Computed values

1. Ca3Na2Cl8 (C2/m): r2SCAN+rVV10 electron effective mass at 9° from the c axis 0.49 m0, me*[010] 0.50 m0, mn* at 9° to the bc-plane normal 0.61 m0